Relaxed structures from a DFT study of cyclo[CCCH2CH2CH(O)CCH2CH] adsorbed on Ir(100)

They can include metastable forms and reference structures, such as a clean host or a free molecule. Learned potentials proposed many of the starting structures, and made any amorphous part.

A slab (C8H8Ir80O), relaxed in rev-vdW-DF2 with the first 48 atoms held:
97
Lattice="10.9144 0 0 0 10.9144 0 0 0 25" pbc="T T F"
Ir 0 0 6
Ir 2.729 0 6
Ir 5.457 0 6
Ir 8.186 0 6
Ir 0 2.729 6
Ir 2.729 2.729 6
Ir 5.457 2.729 6
Ir 8.186 2.729 6
Ir 0 5.457 6
Ir 2.729 5.457 6
Ir 5.457 5.457 6
Ir 8.186 5.457 6
Ir 0 8.186 6
Ir 2.729 8.186 6
Ir 5.457 8.186 6
Ir 8.186 8.186 6
Ir 1.364 1.364 7.929
Ir 4.093 1.364 7.929
Ir 6.822 1.364 7.929
Ir 9.55 1.364 7.929
Ir 1.364 4.093 7.929
Ir 4.093 4.093 7.929
Ir 6.822 4.093 7.929
Ir 9.55 4.093 7.929
Ir 1.364 6.822 7.929
Ir 4.093 6.822 7.929
Ir 6.822 6.822 7.929
Ir 9.55 6.822 7.929
Ir 1.364 9.55 7.929
Ir 4.093 9.55 7.929
Ir 6.822 9.55 7.929
Ir 9.55 9.55 7.929
Ir 0 0 9.859
Ir 2.729 0 9.859
Ir 5.457 0 9.859
Ir 8.186 0 9.859
Ir 0 2.729 9.859
Ir 2.729 2.729 9.859
Ir 5.457 2.729 9.859
Ir 8.186 2.729 9.859
Ir 0 5.457 9.859
Ir 2.729 5.457 9.859
Ir 5.457 5.457 9.859
Ir 8.186 5.457 9.859
Ir 0 8.186 9.859
Ir 2.729 8.186 9.859
Ir 5.457 8.186 9.859
Ir 8.186 8.186 9.859
Ir 1.377 1.34 11.805
Ir 4.12 1.353 11.799
Ir 6.846 1.37 11.845
Ir 9.553 1.367 11.812
Ir 1.371 4.099 11.802
Ir 4.086 4.092 11.838
Ir 6.807 4.093 11.826
Ir 9.53 4.104 11.8
Ir 1.373 6.823 11.819
Ir 4.069 6.804 11.841
Ir 6.797 6.826 11.806
Ir 9.544 6.826 11.805
Ir 4.099 9.538 11.805
Ir 1.354 9.553 11.824
Ir 6.838 9.575 11.84
Ir 9.542 9.554 11.823
Ir 5.436 5.46 13.65
Ir 8.148 5.49 13.617
Ir 2.727 8.189 13.65
Ir 5.45 8.183 13.64
Ir 8.177 8.184 13.634
Ir 10.905 8.192 13.625
Ir 2.759 10.892 13.628
Ir 5.443 10.912 13.641
Ir 8.127 0.028 13.735
Ir 0.025 2.722 13.683
Ir 2.763 2.684 13.676
Ir 5.463 2.728 13.652
Ir 8.236 2.776 13.726
Ir 10.833 5.499 13.681
Ir 0.066 10.911 13.678
Ir 2.65 5.426 13.786
C 1.21 4.537 15.148
O 9.597 0.281 15.24
C 1.479 3.111 15.201
C 9.639 2.772 15.301
C 10.899 5.042 15.761
C 9.811 1.462 16.069
C 9.82 4.031 16.2
H 8.859 4.577 16.233
H 0.722 0.364 16.26
H 0.004 5.978 16.328
C 1.386 2.403 16.546
C 0.318 1.289 16.705
H 2.36 1.93 16.753
H 9.035 1.397 16.856
H 10.016 3.718 17.245
H 1.251 3.173 17.323
H 0.207 1.085 17.782

A slab (C8H8Ir80O), relaxed in rev-vdW-DF2 with the first 48 atoms held:
97
Lattice="10.9144 0 0 0 10.9144 0 0 0 25" pbc="T T F"
Ir 0 0 6
Ir 2.729 0 6
Ir 5.457 0 6
Ir 8.186 0 6
Ir 0 2.729 6
Ir 2.729 2.729 6
Ir 5.457 2.729 6
Ir 8.186 2.729 6
Ir 0 5.457 6
Ir 2.729 5.457 6
Ir 5.457 5.457 6
Ir 8.186 5.457 6
Ir 0 8.186 6
Ir 2.729 8.186 6
Ir 5.457 8.186 6
Ir 8.186 8.186 6
Ir 1.364 1.364 7.929
Ir 4.093 1.364 7.929
Ir 6.822 1.364 7.929
Ir 9.55 1.364 7.929
Ir 1.364 4.093 7.929
Ir 4.093 4.093 7.929
Ir 6.822 4.093 7.929
Ir 9.55 4.093 7.929
Ir 1.364 6.822 7.929
Ir 4.093 6.822 7.929
Ir 6.822 6.822 7.929
Ir 9.55 6.822 7.929
Ir 1.364 9.55 7.929
Ir 4.093 9.55 7.929
Ir 6.822 9.55 7.929
Ir 9.55 9.55 7.929
Ir 0 0 9.859
Ir 2.729 0 9.859
Ir 5.457 0 9.859
Ir 8.186 0 9.859
Ir 0 2.729 9.859
Ir 2.729 2.729 9.859
Ir 5.457 2.729 9.859
Ir 8.186 2.729 9.859
Ir 0 5.457 9.859
Ir 2.729 5.457 9.859
Ir 5.457 5.457 9.859
Ir 8.186 5.457 9.859
Ir 0 8.186 9.859
Ir 2.729 8.186 9.859
Ir 5.457 8.186 9.859
Ir 8.186 8.186 9.859
Ir 1.388 1.347 11.841
Ir 4.084 1.366 11.819
Ir 6.827 1.369 11.805
Ir 9.575 1.369 11.806
Ir 1.358 4.081 11.805
Ir 4.103 4.096 11.825
Ir 6.829 4.097 11.823
Ir 9.534 4.117 11.839
Ir 1.338 6.81 11.799
Ir 4.08 6.797 11.805
Ir 6.818 6.825 11.812
Ir 9.526 6.827 11.845
Ir 1.371 9.55 11.838
Ir 9.565 9.55 11.826
Ir 4.086 9.556 11.802
Ir 6.841 9.561 11.799
Ir 8.224 0.033 13.617
Ir 0.007 2.726 13.64
Ir 5.467 2.735 13.625
Ir 8.194 2.727 13.634
Ir 2.698 5.434 13.628
Ir 0.014 5.455 13.641
Ir 0.021 0.002 13.65
Ir 5.539 0.042 13.681
Ir 2.731 2.732 13.65
Ir 5.391 5.454 13.679
Ir 8.245 5.485 13.735
Ir 2.694 8.14 13.676
Ir 5.433 8.179 13.683
Ir 8.136 8.234 13.726
Ir 10.909 8.185 13.652
Ir 2.808 10.882 13.786
C 4.247 9.99 15.147
O 6.775 5.74 15.239
C 3.981 8.564 15.2
C 6.734 8.231 15.3
C 5.471 10.498 15.761
C 6.567 6.921 16.069
C 6.55 9.488 16.202
H 7.511 10.034 16.241
H 5.449 0.52 16.328
H 4.752 5.814 16.297
C 4.073 7.855 16.545
C 5.152 6.752 16.718
H 3.102 7.374 16.746
H 7.349 6.853 16.851
H 6.347 9.172 17.245
H 4.195 8.627 17.323
H 5.272 6.574 17.798
